PBE+D3(BJ) run on HfTiSe4 (C2/m), sheet, 1 layer finished: mean NN distance = 2.589 Å, vertical distance between the top and bottom atoms = 3.192 Å, lattice parameter a = 3.614 Å, lattice constant b = 6.257 Å
PBE run on B2 RhFe, (1 1 0)-oriented surface, 6.4 Å film finished: mean NN distance = 2.567 Å, film thickness t from the outermost nuclear positions = 4.320 Å, minimum interatomic distance = 2.526 Å
PBE run on PtTe2, slab model of the (10-10) surface, about 10 Å thick, with S for the outermost Te finished: mean NN distance = 2.560 Å, vertical distance between the top and bottom atoms = 8.521 Å, distance from a substituted site to the nearest host atom in the film = 2.406 Å
PBE run on Ge4TeS3Se4, sheet finished: mean NN distance = 2.502 Å, vertical distance between the top and bottom atoms = 3.373 Å, lattice parameter a = 7.256 Å, lattice constant b = 12.20 Å, average distance between S and its 3 nearest neighbours = 2.454 Å, average distance between Te and its 3 nearest neighbours = 2.828 Å
PBE+D3(BJ) run on HfSSe (P3m1, no. 156), atomically thin sheet, 2 layers finished: mean NN distance = 2.582 Å, vertical distance between the top and bottom atoms = 8.988 Å, mean spacing of neighbouring layers = 5.954 Å
PBEsol run on WHfCN (P3m1, no. 156), (11-20)-oriented surface, 5.9 Å film finished: mean NN distance = 2.071 Å, film thickness t from the outermost nuclear positions = 4.574 Å, minimum interatomic distance = 1.986 Å
PBE run on In5P3AsSb (R3m, no. 160), (11-20)-oriented surface, 4.3 Å film finished: mean NN distance = 2.573 Å, film thickness t from the outermost nuclear positions = 3.327 Å, minimum interatomic distance = 2.510 Å
LDA run on AgSrAs (P6_3/mmc, no. 194), (11-20)-oriented surface, 6.7 Å film finished: mean NN distance = 2.712 Å, film thickness t from the outermost nuclear positions = 4.750 Å, minimum interatomic distance = 2.498 Å
PBE+D3(BJ) run on Pt4SeS7 (P3m1, no. 156), atomically thin sheet, 2 layers finished: mean NN distance = 2.398 Å, vertical distance between the top and bottom atoms = 7.509 Å, mean spacing of neighbouring layers = 4.842 Å
PBEsol run on δ2-MoN, (10-10)-oriented surface, 7.5 Å film finished: mean NN distance = 2.106 Å, film thickness t from the outermost nuclear positions = 6.282 Å, minimum interatomic distance = 2.086 Å
PBE run on Mg2CdZnO4 (P3m1), (11-20) surface, 6.7 Å film finished: mean NN distance = 1.960 Å, film thickness t from the outermost nuclear positions = 5.660 Å, minimum interatomic distance = 1.881 Å
PBEsol run on Al3CuHf2 (Cm, no. 8), (0 1 0)-oriented surface, 4.3 Å film finished: mean NN distance = 2.673 Å, film thickness t from the outermost nuclear positions = 2.679 Å, minimum interatomic distance = 2.577 Å